formula; symmetry; system; functional; electron work function [eV]; experimental value
ordered Zr₀.₅Ti₀.₅PtSi; #31; (100) slab, film 3.8 angstroms in thickness; vdW-DF-C09; 4.27; -
rhombohedral antimony; -; (0001) slab, film 11.0 angstroms in thickness; DFT (PBEsol); 4.46; Sb (A7, R-3m): work function = 4.56 eV (photoelectric)
iridium monosilicide; -; (100)-cut slab, ≈8 Å thick, Si → Cu substitution at the outermost Si sites; r2SCAN meta-GGA; 4.91; -
MoReS4; Cc; sheet, 1 layer; rev-vdW-DF2; 4.66; -
ZrTiSi2; Pmn21; (100) surface, 7.5 Å film; DFT-LDA; 3.98; -
IrO2; P42/mnm; (100) surface, 6.8 Å film; BLYP; 5.96; -
InP; P4/nmm; sheet, 1 layer; DFT-LDA; 6.06; InP (zincblende, F-43m): work function = 4.7 eV (300 K)
Cu2MnSn; Cmcm; (001) surface, 4.3 Å film; r2SCAN meta-GGA; 4.44; -
Sc; -; (111) film, about 8 Å thick, with Zr for the outermost Sc; MS2; 4.30; -
tantalum disulfide; -; isolated sheet; DFT-LDA; 5.26; -
ordered Zr₀.₅Ti₀.₅C; #59; (010) slab, film 9.6 angstroms in thickness; DFT (PBEsol); 3.85; -
CsCl-type rhodium aluminide; -; (110) slab, film 8.5 angstroms in thickness; DFT (PBE); 4.81; -